First-principles data

formula & symmetry & system & functional & remark & result \\
\hline
Ru(0001)-(2×2) with 0.25 ML of O in hcp sites & - & C atom (bonded to 3 H and F) of intact adsorbed CH3F, 0.99 nm⁻² coverage & r2SCAN ΔSCF on r2SCAN+rVV10 geometries & not checked against measurements & ΔBE(C 1s) vs. C bonded to 3 H and F in CH$_{3}$F(g) (adsorbate-free surface work function added) -1.52 eV; initial-state part of the C 1s shift (relative to C bonded to 3 H and F in gaseous CH3F, after adding the adsorbate-free surface's work function) 1.10 eV; final-state (screening) part of the C 1s shift (relative to C bonded to 3 H and F in gaseous CH3F, after adding the adsorbate-free surface's work function) -2.62 eV \\
monoclinic ZrO$_{2}$ & P2$_{1}$/c & magnesium–fluorine complex (Mg$_{\mathrm{Zr}}$–F$_{\mathrm{O}}$), minimum-energy configuration at every charge state & DD-r2SCAN & not checked against measurements & relaxation volume of the defect with charge -1, electron chemical potential at the VBM 1.1 Å³; Ω$_{rel}$ for q = -1 with E$_{F}$ at the conduction-band minimum 0.7 Å³; change in formation energy per unit tensile biaxial strain in the (001) plane for charge state -1 with the Fermi level at the valence band maximum 13 meV/%; linear coefficient of E$_{f}$(ε) for uniaxial stress in the [100] direction, ε > 0 in tension, charge state -1, ε$_{F}$ at the VBM -50 meV/% \\
zinc-blende ZnS(110) with mixed molecular and dissociated H$_{2}$S, one per top Zn, one third as SH and H & - & surface S atom (bonded to Zn, and to Ti of the adsorbate; accepting 2 H bonds from S; 0.1 Å below the adsorbate-free surface's top heavy atom) beside the adsorbed product of the step S-H* + TiCl4 → S-TiCl3* + HCl, 0.82 nm⁻² coverage & HSE06 ΔSCF on r2SCAN+rVV10 geometries & its lab check passed, but had no case like this; the surface is metastable, as it has a lower form; the product may have lower forms & S 2p3/2 BE (vs. E$_{vac}$ of the adsorbate-free surface, one-point calibration to experiment) 166.31 eV; S 2p3/2 core-level shift with respect to the substrate line -0.05 eV \\
F⁻ cleavage of the Si-O bond in Si(CH$_{2}$Cl)(CH$_{3}$)$_{2}$-OSiH$_{3}$ in aqueous solution, a cluster representing a silylated oxide or low-k film & - & 1 M etchant, 3 more waters treated explicitly, associative channel & LC-ωPBE-D3(BJ)/SMD//B3LYP-D4 & this method missed its lab check; the change with temperature is unreliable & log10 of the pseudo-first-order Eyring rate constant per bond in s⁻¹ at 80 °C and 1 mol/L etchant -2.7 \\
OH-terminated anatase TiO$_{2}$(001) (4.7 terminal OH nm⁻²) & - & F atom (bonded to Si; one of 2 alike) of intact adsorbed SiF4, 0.78 nm⁻² coverage & PBEsol ΔSCF on r2SCAN+rVV10 geometries & its lab check passed, but had no case like this; the real surface's full reconstruction is left out & F 1s BE (vs. E$_{vac}$ of the adsorbate-free surface, one-point calibration to experiment) 692.01 eV \\
($\bar{1}$11) surface of monoclinic HfO$_{2}$, originally clean, then Cl-substituted (O replaced by 2 Cl, 1.5 per nm²) & - & recoil ejection of HfCl from the surface, kick away from the surface along its normal, on HfCl as a whole incl. bridging ligands, 6 Hf-O, 1 Hf-Cl and 1 Cl-Hf anchoring bonds, Hf 2.49 Å below the topmost atom, 1.31 nm² cell, 0 K & PBEsol on r2SCAN geometries & not checked against measurements & E$_{removal}$ (neutral HfCl to infinite separation, unrelaxed) 21.46 eV \\
amorphous oxide with a metal composition of In:Ga:Zn = 1:3:2 & - & O atom (bonded to 1 In and 3 Zn; 2.81 Å from the defect) at an O vacancy with one H 2.6 Å away (charge -1; as H on metal; the missing O was bonded to 1 Ga and 3 Zn; the metals nearest to the vacant site are Ga at 1.5 Å, Zn at 1.7 Å, Zn at 1.8 Å, Zn at 3.0 Å and Ga at 3.3 Å) & LAK on r2SCAN geometries & such values missed their lab check; a learned potential made the glass; metals trap two of the electrons, and in HSE06 such forms are almost never as stable as charge +1 & ¹⁷O C_Q 2.91 MHz \\
GB diffusion of Ge in the Σ5 (310)[001] symmetric tilt GB of fcc Rh & - & - & r2SCAN & this method missed its lab check & segregation energy relative to the most stable site in bulk Rh (negative = favourable) -0.61 eV \\
4H-SiC(0001) terminated by OH at full coverage, one per top Si atom & - & reaction O-H* + Ti(NMe2)4 → O-Ti(NMe2)3* + HNMe2 (first ligand exchange), 0.98 nm² supercell & ωB97M-V//r2SCAN+rVV10 & not checked against measurements; includes a rearrangement after desorption; on the hexagonally stacked one of this polytype's two terraces & energy of desorption of the gaseous product -0.29 eV \\
amorphous InGaZnO4 & - & O atom (bonded to 1 In, 1 Ga and 2 Zn; to 1 Ga and 3 Zn without the defect; 2.51 Å from the defect) at interstitial H (charge -1; as H on metal; nearest metals Ga at 1.7 Å, Zn at 1.7 Å, Zn at 2.7 Å, Ga at 3.3 Å and Ga at 3.3 Å) & r2SCAN & such values missed their lab check; a learned potential made the glass; usually not the lowest form at this charge; includes a lasting rearrangement of the glass & ¹⁷O C_Q -1.89 MHz; EFG asymmetry parameter η 0.70 \\
the reaction IrCp(CO)2* + O* → Ir(cyclo[CCHCHCHCH])(CO)2* + OH* on Ir(111) precovered with 7.4 O per nm² & - & 1.61 nm² cell & RPBE//rev-vdW-DF2 & it binds differently on the clean surface; the clean surface's cell may differ in width & change in apparent activation energy relative to the clean surface, both measured from the gas phase 2.62 eV \\
amorphous SiO$_{2}$ bearing 4.1 OH groups per square nanometer & - & Zn atom (bonded to 2 O of the surface) of the adsorbed product of the step O-H* + O-Zn(OH)* → (O)2Zn* + H2O (earlier: ZnMe2 binds at O-H and loses Me as CH4, then H2O replaces the grafted group's Me with OH, releasing CH4), 0.69 nm⁻² coverage & HSE06 ΔSCF on r2SCAN+rVV10 geometries & not checked against measurements; one small patch, and a learned potential made the glass; the surface is metastable, as it has a lower form; the product may have lower forms & core-level Zn 2p3/2 binding-energy shift (relative to Zn bonded to 2 C in gaseous ZnMe2) 0.47 eV \\